Crystal	Space group	Method	Result
tetragonal In$_{2}$TeS$_{4}$	I4/m	r2SCAN+rVV10	hull distance 48 meV/atom; cohesion energy 3.38 eV/atom; density 4.51 g/cm³; energy of formation including the spin-orbit interaction -0.504 eV/atom
orthorhombic ReO$_{2}$	Pbcn	r²SCAN	Re root mean square displacement (1D RMSD) at 0 K 0.022 Å; O root mean square displacement (1D RMSD) at 0 K 0.048 Å
monoclinic PdGeO$_{4}$	C2/m	r2SCAN+rVV10	vib. free energy (50 K) 80 meV/atom; vib. free energy (100 K) 79 meV/atom; vib. free energy (200 K) 74 meV/atom; vib. free energy (298 K) 62 meV/atom; vib. free energy (600 K) -7 meV/atom; vib. free energy (1000 K) -153 meV/atom
Ba₂N₃Pu	Cmcm	r²SCAN	d$_{NN}$(Pu–N) 1.95 Å; d$_{NN}$(Ba–N) 2.81 Å